Computed values

PBEsol (partly with r2SCAN force constants) + T-matrix and Boltzmann transport gives hafnium on the zinc site (Hf$_\text{Zn}$) in B4 ZnO (charge state +2, free-carrier scattering neglected, directionally averaged) (remark: the same calculation in r2SCAN missed its lab check on dopants that give free carriers; the defect's scattering is probably a little low; the change in the bonds probably reaches beyond the atoms calculated) a threshold defect concentration (lowering the lattice thermal conductivity at 300 K by 10%) of 7e+18 cm⁻³ and a threshold defect concentration (lowering the lattice thermal conductivity at 300 K by 50%) of 1.2e+20 cm⁻³. HSE06 (partly with r2SCAN force constants) + T-matrix and Boltzmann transport predicts that iron on the silicon site (Fe$_\text{Si}$) in 4H-SiC (polytype 4H, site Si_h, defect charge q = 0, directional avg.) (remark: the same calculation in r2SCAN missed its lab check; from a small supercell, whose images affect the defect strongly) has a threshold defect concentration (lowering the lattice thermal conductivity at 300 K by 10%) of 8.1e+18 cm⁻³ and a threshold defect concentration (lowering the lattice thermal conductivity at 300 K by 50%) of 1.6e+20 cm⁻³. HSE06 (partly with r2SCAN force constants) + T-matrix and Boltzmann transport gives silicon on the arsenic site (Si$_\text{As}$) in zinc-blende AlAs (charge state -1, free-carrier scattering neglected) (remark: the same calculation in r2SCAN missed its lab check on dopants that give free carriers; the defect's scattering is probably a little low) a threshold defect concentration (lowering the lattice thermal conductivity at 300 K by 10%) of 1.5e+19 cm⁻³ and a threshold defect concentration (lowering the lattice thermal conductivity at 300 K by 50%) of 2.3e+20 cm⁻³. PBEsol (partly with r2SCAN force constants) + T-matrix and Boltzmann transport gives substitutional tellurium (Te$_\text{Ge}$) in α-Ge (charge state +2, free-carrier scattering neglected) (remark: the same calculation in r2SCAN missed its lab check on dopants that give free carriers; from a small supercell, whose images affect the defect strongly; the host's gap nearly or wholly closes in this functional) a threshold defect concentration (lowering the lattice thermal conductivity at 300 K by 10%) of 2.5e+19 cm⁻³ and a threshold defect concentration (lowering the lattice thermal conductivity at 300 K by 50%) of 4.6e+20 cm⁻³. r2SCAN + T-matrix and Boltzmann transport gives gallium on the indium site (Ga$_\text{In}$) in zinc-blende InAs in F-43m (zero net charge) (remark: this method missed its lab check; the host's gap nearly or wholly closes in this functional) a threshold defect concentration (lowering the lattice thermal conductivity at 300 K by 10%) of 4.6e+19 cm⁻³ and a threshold defect concentration (lowering the lattice thermal conductivity at 300 K by 50%) of 8.3e+20 cm⁻³. HSE06 (partly with r2SCAN force constants) + T-matrix and Boltzmann transport gives O on P's site in zinc-blende AlP in F-43m (charge +1, O relaxed off the site, no free-carrier scattering) (remark: the same calculation in r2SCAN missed its lab check on dopants that give free carriers; the defect's scattering is probably a little low) a threshold defect concentration (lowering the lattice thermal conductivity at 300 K by 10%) of 6.8e+18 cm⁻³ and a threshold defect concentration (lowering the lattice thermal conductivity at 300 K by 50%) of 8.8e+19 cm⁻³. r2SCAN + T-matrix and Boltzmann transport predicts that potassium on the indium site (K$_\text{In}$) in c-In$_{2}$O$_{3}$ (In(S$_{6}$) site, q = -2, without phonon-carrier scattering) (remark: this method missed its lab check on dopants that give free carriers; the defect's scattering is probably a little low; rough, as an atom is too loosely held to be harmonic) has a threshold defect concentration (lowering the lattice thermal conductivity at 300 K by 10%) of 7.3e+19 cm⁻³. PBEsol (partly with r2SCAN force constants) + T-matrix and Boltzmann transport predicts that calcium on the gallium site (Ca$_\text{Ga}$) in β-Ga$_{2}$O$_{3}$ in C2/m (q = -1 defect on the Ga(oct) site, excl. free-carrier scattering, directional avg.) (remark: the same calculation in r2SCAN missed its lab check on dopants that give free carriers; the defect's scattering is probably a little low) has a threshold defect concentration (lowering the lattice thermal conductivity at 300 K by 10%) of 9.2e+19 cm⁻³. PBEsol (partly with r2SCAN force constants) + T-matrix and Boltzmann transport predicts that V_Sb in zinc-blende AlSb (charge state +3, free-carrier scattering neglected) (remark: the same calculation in r2SCAN missed its lab check on dopants that give free carriers; the defect's scattering is probably a little low; a lower structure may have been missed; this charge state may not be the stable one) has a threshold defect concentration (lowering the lattice thermal conductivity at 300 K by 10%) of 1.9e+18 cm⁻³ and a threshold defect concentration (lowering the lattice thermal conductivity at 300 K by 50%) of 2.5e+19 cm⁻³. HSE06 (partly with r2SCAN force constants) + T-matrix and Boltzmann transport gives lanthanum on the gallium site (La$_\text{Ga}$) in wurtzite GaN (direction-averaged value for charge-neutral defects) (remark: the same calculation in r2SCAN missed its lab check; from a small supercell, whose images affect the defect strongly) a threshold defect concentration (lowering the lattice thermal conductivity at 300 K by 10%) of 2.4e+18 cm⁻³ and a threshold defect concentration (lowering the lattice thermal conductivity at 300 K by 50%) of 5.2e+19 cm⁻³. PBEsol (partly with r2SCAN force constants) + T-matrix and Boltzmann transport gives a vacancy on Mg's site in MgO in Fm-3m (charge -2, no free-carrier scattering) (remark: the same calculation in r2SCAN missed its lab check on dopants that give free carriers; the defect's scattering is probably a little low; the change in the bonds probably reaches beyond the atoms calculated; a lower structure may have been missed; this charge state may not be the stable one) a threshold defect concentration (lowering the lattice thermal conductivity at 300 K by 10%) of 3.3e+19 cm⁻³ and a threshold defect concentration (lowering the lattice thermal conductivity at 300 K by 50%) of 5.1e+20 cm⁻³. PBEsol (partly with r2SCAN force constants) + T-matrix and Boltzmann transport gives O on P's site in zinc-blende BP in F-43m (charge -1, O relaxed off the site, no free-carrier scattering) (remark: the same calculation in r2SCAN missed its lab check on dopants that give free carriers; from a small supercell, whose images affect the defect strongly) a threshold defect concentration (lowering the lattice thermal conductivity at 300 K by 10%) of 1.5e+18 cm⁻³ and a threshold defect concentration (lowering the lattice thermal conductivity at 300 K by 50%) of 2.6e+19 cm⁻³. r2SCAN + T-matrix and Boltzmann transport gives interstitial H in diamond cubic Si in Fd-3m (charge +1, no free-carrier scattering) (remark: this method missed its lab check on dopants that give free carriers; rough, as an atom is too loosely held to be harmonic) a threshold defect concentration (lowering the lattice thermal conductivity at 300 K by 10%) of 2.3e+19 cm⁻³ and a threshold defect concentration (lowering the lattice thermal conductivity at 300 K by 50%) of 7.6e+20 cm⁻³. PBEsol (partly with r2SCAN force constants) + T-matrix and Boltzmann transport gives gallium on the zirconium site (Ga$_\text{Zr}$) in monoclinic ZrO$_{2}$ (charge state -1, free-carrier scattering neglected, directionally averaged) (remark: the same calculation in r2SCAN missed its lab check on dopants that give free carriers; the defect's scattering is probably a little low; the host's anharmonic force constants fit less well than usual) a threshold defect concentration (lowering the lattice thermal conductivity at 300 K by 10%) of 6.7e+19 cm⁻³. PBEsol (partly with r2SCAN force constants) + T-matrix and Boltzmann transport predicts that arsenic on the germanium site (As$_\text{Ge}$) in rutile GeO$_{2}$ in P4$_{2}$/mnm (charge state +1, free-carrier scattering neglected, directionally averaged) (remark: the same calculation in r2SCAN missed its lab check on dopants that give free carriers; the defect's scattering is probably a little low; the change in the bonds probably reaches beyond the atoms calculated) has a threshold defect concentration (lowering the lattice thermal conductivity at 300 K by 10%) of 3.2e+20 cm⁻³. r2SCAN + T-matrix and Boltzmann transport predicts that Si on Ga's site in ZnInGaO4 in R3m (ordered model, charge +1, no free-carrier scattering, averaged over directions) (remark: this method missed its lab check on dopants that give free carriers; the defect's scattering is probably a little low; the real, disordered material conducts heat much less well) has a threshold defect concentration (lowering the lattice thermal conductivity at 300 K by 10%) of 2.2e+20 cm⁻³.